crystal & space group & method & density of states within about 0.2 eV of the Fermi energy [states/eV per atom] \\
\hline
monoclinic HfSe2SnTe2 & Pm & DFT-LDA & 0.242 \\